Computed values

Ge2N2O (Cmc21), -1% uniaxial strain along [010]; PBEsol; ε(0) 7.6
orthorhombic Ca2Mg2Au4AlGa (C222); r2SCAN; minimum optical phonon frequency ω_min at the Γ point (imaginary modes negative) 47.39 cm-1
tetragonal BaSrGa2Al2 (P4mm); PBEsol; VRH shear modulus G 26.41 GPa; modulus of elasticity (Hill average) 63.39 GPa; C11 79.61 GPa; C12 15.29 GPa; C13 22.98 GPa; C33 44.03 GPa
Ga2PSb (I-42d); PBEsol; formation energy per atom -0.24 eV atom⁻¹
monoclinic InAl3GaPAs4 (Cm); PBEsol; formation energy per atom -0.38 eV atom⁻¹
orthorhombic BiCuO4 (Cmmm), +0.5% (001) biaxial strain; PBEsol+DMFT; largest lasting magnetic moment of any d shell in the paramagnetic regime 0.334 Bohr magnetons; largest instantaneous d-shell magnetic moment 0.990 Bohr magnetons; ratio of the quasiparticle effective mass to the band mass 1.532
cubic TaCu2In (Fm-3m), +3% (110) biaxial strain; HSE06; calculated band gap 0.00 eV
hexagonal NbS (P6_3/mmc), initially wurtzite; PBEsol+DMFT; largest lasting magnetic moment of any d shell in the paramagnetic regime 0.188 Bohr magnetons; largest instantaneous d-shell magnetic moment 1.763 Bohr magnetons; ratio of the quasiparticle effective mass to the band mass 1.161
trigonal Ga5AlP3N3 (P3m1); PBEsol; minimum optical phonon frequency ω_min at the Γ point (imaginary modes negative) 51.13 cm-1
tetragonal Ti2CuGe (P4/mmm), cell parameters taken from Ti2CuSn; PET-OMat-S (machine-learned potential); minimum optical phonon frequency ω_min at the Γ point (imaginary modes negative) 97.57 cm-1
ScNiAl (P-62m); optPBE-vdW; electronic density of states near the Fermi level (within about 0.2 eV) 0.830 states/eV per atom
orthorhombic Mg3Hf2TiIr3Al3 (Imm2), +1.5% biaxial strain in (001), no Poisson relaxation; PBEsol (remark: without LO-TO splitting); highest optical phonon frequency at Γ 371 cm-1